Computed values

orthorhombic Mg8RbSe8Br [Amm2, orthorhombic] / DD-r2SCANH with spin-orbit coupling / lowest direct band-to-band transition energy minus band gap in DD-r2SCANH 0.03 eV
trigonal KSbF6 (potassium hexafluoroantimonate(V)) [P-31c, trigonal] / DD-r2SCANH with spin-orbit coupling / lowest direct band-to-band transition energy minus band gap in DD-r2SCANH 0.02 eV
rhombohedral MgSr2PoO6 [R-3, rhombohedral] / DD-r2SCANH with spin-orbit coupling / lowest direct band-to-band transition energy minus band gap in DD-r2SCANH 0.14 eV
rhombohedral Mg2Y3N4Cl [R-3m, rhombohedral] / DD-r2SCANH with spin-orbit coupling / lowest direct band-to-band transition energy minus band gap in DD-r2SCANH 0.45 eV
rhombohedral Sr2YTaO6 (strontium yttrium tantalate) [R-3, rhombohedral] / DD-r2SCANH with spin-orbit coupling / lowest direct band-to-band transition energy minus band gap in DD-r2SCANH 0.07 eV
tetragonal HfK2I6 [I4/m, tetragonal] / DD-r2SCANH with spin-orbit coupling / lowest direct band-to-band transition energy minus band gap in DD-r2SCANH 0.00 eV
rhombohedral RbOCN (rubidium cyanate) [R3m, rhombohedral] / DD-r2SCANH with spin-orbit coupling / lowest direct band-to-band transition energy minus band gap in DD-r2SCANH 0.27 eV
cubic strontium hafnate [Pm-3m, cubic] / DD-r2SCANH with spin-orbit coupling / lowest direct band-to-band transition energy minus band gap in DD-r2SCANH 0.19 eV
monoclinic AuCsTeS2 [C2/c, monoclinic] / DD-r2SCANH with spin-orbit coupling / lowest direct band-to-band transition energy minus band gap in DD-r2SCANH 0.32 eV
trigonal Nb6Mg3O11 [P-3m1, trigonal] / DD-r2SCANH with spin-orbit coupling / lowest direct band-to-band transition energy minus band gap in DD-r2SCANH 0.50 eV
tetragonal TiIn2Br6 [I4/m, tetragonal] / DD-r2SCANH with spin-orbit coupling / lowest direct band-to-band transition energy minus band gap in DD-r2SCANH 0.29 eV
Li5Cu3S4 [P-43m] / DD-r2SCANH with spin-orbit coupling / lowest direct band-to-band transition energy minus band gap in DD-r2SCANH 0.00 eV